Task: estimate the r2SCAN result for rhombohedral LiC3O6PF6 [R-3, no. 148].
Answer: theoretical density 2.06 g cm⁻³ and atomization energy per atom 5.03 eV/atom

Task: estimate the r2SCAN result for Pb2TiTcO6 [Imm2].
Answer: theoretical density 7.95 g cm⁻³, signed distance to the hull of all other phases (positive above) 73 meV per atom, atomization energy per atom 5.31 eV/atom and N(EF) 0.24 per eV per atom